1. BiCuOSe (P4/nmm, #129): r2SCAN+rVV10 atomic volume 17.1 Å^3/atom
2. diopside (CaMgSi2O6) (C2/c, #15): r2SCAN crystal cohesive energy 6.20 eV/atom